Within an optimally tuned hybrid (PBE-based, with a spin-orbit correction), Bi3SbS6 (P21/m, #11) is found to have a calculated band gap indirectness (E_dir − Eg) from the optimally tuned hybrid of 0.08 eV. Within an optimally tuned hybrid (PBE-based, with a spin-orbit correction), CdTi4(AsO4)6 (R-3) is found to have a calculated band gap indirectness (E_dir − Eg) from the optimally tuned hybrid of 0.00 eV. Ir2Si3S3 (R-3, #148) was studied in an optimally tuned hybrid (PBE-based, with a spin-orbit correction), where its calculated band gap indirectness (E_dir − Eg) from the optimally tuned hybrid equals 0.32 eV. Within an optimally tuned hybrid (PBE-based, with a spin-orbit correction), CsLu2CuTeSe3 (Cmcm, #63) is found to have a calculated band gap indirectness (E_dir − Eg) from the optimally tuned hybrid of 0.46 eV. Within an optimally tuned hybrid (PBE-based, with a spin-orbit correction), (As4SeS2)(As4S3) (P1) is found to have a calculated band gap indirectness (E_dir − Eg) from the optimally tuned hybrid of 0.16 eV. chalcopyrite cadmium silicon diarsenide was studied in an optimally tuned hybrid (PBE-based, with a spin-orbit correction), where its calculated band gap indirectness (E_dir − Eg) from the optimally tuned hybrid equals 0.00 eV.